First-principles data

At the MACE-MPA-0 (machine-learned potential) level, NaPtO6I (P312) shows a K_0 of 45 GPa.
According to PBEsol, HfZrNiCo (F-43m) (constrained to the HfZrRuCo lattice) has a K_0 of 126 GPa.
At the PBEsol level, TiNi5 (C2/m) shows a K_0 of 220 GPa.
At the PBEsol level, LiNbRhAl (F-43m) shows a K_0 of 162 GPa.